single Co atom adsorbed on the Au(111) surface at a biaxial tensile strain of 3%; transition-state theory on RPBE with r2SCAN+rVV10's prefactor (remark: not checked against measurements; only a scale, as the barrier is under 3 kT); rate per path of hopping in the easiest direction (25 °C): 2.1e+11 s⁻¹; rate per path of hopping in the easiest direction (100 °C): 3.7e+11 s⁻¹; rate per path of hopping in the easiest direction (250 °C): 7e+11 s⁻¹; rate per path of hopping in the easiest direction (400 °C): 9.9e+11 s⁻¹
lone Ti ad-atom on Pd(111); transition-state theory on r2SCAN+rVV10 with PBEsol's prefactor (remark: this method missed its lab check on barriers; the slab's magnetism may be an artefact); rate per path of hopping in the easiest direction (25 °C): 7.9e+09 s⁻¹; rate per path of hopping in the easiest direction (100 °C): 2.7e+10 s⁻¹; rate per path of hopping in the easiest direction (250 °C): 1.1e+11 s⁻¹